* cubic yttrium(III) oxide, Si(Y)–Vac(O) complex, charge 0, spin 1/2, on the Y site with 6 O at a mean 2.28 Å, about C1 symmetry, nucleus: Y with 5 O at 2.14 to 2.36 Å, 3.83 Å from the atom with the most spin: DFT-HSE06 (remark: this charge is never the stable one; the isotropic part lacks core polarization) ⁸⁹Y isotropic hyperfine coupling constant -10.7 MHz, ⁸⁹Y dipolar hyperfine coupling constant T (A∥ = A_iso + 2T) -1.35 MHz